First-principles data

1. Ru (P63/mmc), (0001) cleavage with Y replacing Ru atoms at the fracture plane, 3.95 Y per nm² or 1 per 4 primitive cells of the plane, neutral cell, cut between atomic planes 2.13 Å apart: RPBE on rescaled r2SCAN geometries (remark: the same calculation in r2SCAN missed its lab check) change in the relaxed work of separation per Y atom (its segregation energy from the crystal to the new surface, negative if it embrittles) -2.53 eV, relative change in the relaxed work of separation (from the pure crystal's) -32.1 %